First-principles data

At the GFN1-xTB (tight binding) level, TaWMo2S8 [Pmm2] (remark: doubtful: it relaxed to a cell whose proportions differ from the given one's by over 8%) shows a D(E) averaged from about 0.4 eV below to about 0.4 eV above EF of 0.369 states/eV per atom.

At the r2SCAN level, Zr substituting for Ti in TiAu2 [I4/mmm] (1 in 9) shows a D(E) averaged from about 0.4 eV below to about 0.4 eV above EF of 0.480 states/eV per atom, a spin polarization P close to the Fermi level of 41.58 %, a net μ_spin per cell of 4.438 Bohr magnetons and a largest on-site spin moment of 0.523 Bohr magnetons.

According to r2SCAN+rVV10, rhombohedral Al₂Zr₅C₃ [R3̄m, no. 166] has a D(E) averaged from about 0.4 eV below to about 0.4 eV above EF of 0.307 states/eV per atom.

According to LDA, ZrWMo2Se2Te6 [Pm] has a D(E) averaged from about 0.4 eV below to about 0.4 eV above EF of 0.445 states/eV per atom.

According to PBE, tetragonal Fe [I4/mmm, no. 139] has a D(E) averaged from about 0.4 eV below to about 0.4 eV above EF of 1.273 states/eV per atom and a largest on-site spin moment of 1.583 Bohr magnetons. Experiment gives Fe (γ, Fm-3m) an ordered moment of 0.7 μB (for Fe, neutron diffraction).

According to LDA, a cadmium-on-magnesium substitution (site 3 of 3) in monoclinic Al₃Mg₅ [C2, no. 5] (20% Cd doping) has a D(E) averaged from about 0.4 eV below to about 0.4 eV above EF of 0.402 states/eV per atom.

At the PBEsol level, orthorhombic Bi₂Ag₉Au [Cmmm, no. 65] shows a D(E) averaged from about 0.4 eV below to about 0.4 eV above EF of 0.293 states/eV per atom.

According to r2SCAN, orthorhombic WSn₃O₈ [Immm, no. 71] has a D(E) averaged from about 0.4 eV below to about 0.4 eV above EF of 0.205 states/eV per atom and a frequency of the highest optical mode at Γ in the computed cell of 715.7 cm-1.

At the rev-vdW-DF2 level, a neutral vacancy on the selenium sublattice (site 1 of 2) in trigonal SnTiS₂Se₂ [P3m1, no. 156] (24-atom supercell) (remark: doubtful) shows a D(E) averaged from about 0.4 eV below to about 0.4 eV above EF of 0.358 states/eV per atom.

At the r2SCAN level, a neutral P interstitial in NbPS [Immm] (30-atom cell) shows a D(E) averaged from about 0.4 eV below to about 0.4 eV above EF of 0.405 states/eV per atom.

At the PBEsol level, tetragonal AlZr₂ [I4/mcm, no. 140] (biaxially strained by -0.8% in the (001) plane) shows a D(E) averaged from about 0.4 eV below to about 0.4 eV above EF of 1.075 states/eV per atom.

At the PBEsol level, a cobalt-on-iron substitution in hexagonal Al₉Fe₂Ba [P6/mmm, no. 191] (substituted fraction x = 1/4) (remark: doubtful) shows a D(E) averaged from about 0.4 eV below to about 0.4 eV above EF of 0.448 states/eV per atom.